[r²SCAN] amorphous indium gallium oxide with an atomic In:Ga ratio of 1:1, In atom (bonded to 5 O and 1 H; to 6 O without the defect; 2.01 Å from the defect) at an O vacancy holding two H (charge +2; as one H on metal and a hydroxyl; the missing O was bonded to 1 In and 2 Ga; nearest metals Ga at 1.6 Å, In at 2.1 Å, Ga at 2.7 Å, Ga at 3.0 Å and In at 3.2 Å) (remark: such values missed their lab check, which had only other elements; a learned potential made the glass): quadrupole coupling C_Q of ¹¹⁵In = 199 MHz, field-gradient asymmetry η = 0.70
[r²SCAN] a-InGaZnO4 (low density, 5.24 g/cc), O atom (bonded to 3 In and 1 Zn; 2.97 Å from the defect) at an O vacancy holding one H (charge -1; as H on metal; the missing O was bonded to 1 In, 1 Ga and 1 Zn; nearest metals In at 1.5 Å, Ga at 1.7 Å, Zn at 1.9 Å, Zn at 3.4 Å and Zn at 3.4 Å) (remark: such values missed their lab check; a learned potential made the glass; metals trap two of the electrons, and in HSE06 such forms are almost never as stable as charge +1): quadrupole coupling C_Q of ¹⁷O = 2.44 MHz, field-gradient asymmetry η = 0.62